- Pca2_1 HfO₂ (010) slab in vacuum (6 cation layers), c-axis polarization, 2 NH₃ added to each side of the slab, in-plane cell area 26 Å²: r2SCAN+rVV10 (remark: not checked against measurements) mean cation–anion bond length in cation layer 1 (numbered from the surface, average of the two faces) 2.147 Å, mean cation–anion bond length in cation layer 2 (numbered from the surface, average of the two faces) 2.130 Å, mean cation–anion bond length in cation layer 3 (numbered from the surface, average of the two faces) 2.134 Å
- α-alumina [R-3c], As in an interstitial position, net charge +3 per defect, number density 1 x 10^20/cm^3, scattering by free charge carriers excluded: r2SCAN + T-matrix and Boltzmann transport (remark: this method missed its lab check on dopants that give free carriers; the defect's scattering is probably a little low) mean defect-induced phonon scattering rate at 2 THz 2.1 ns⁻¹, mean defect-induced phonon scattering rate at 3 THz 13 ns⁻¹, mean defect-induced phonon scattering rate at 4 THz 70 ns⁻¹, mean defect-induced phonon scattering rate at 6 THz 410 ns⁻¹, mean defect-induced phonon scattering rate at 8 THz 340 ns⁻¹, mean defect-induced phonon scattering rate at 12 THz 280 ns⁻¹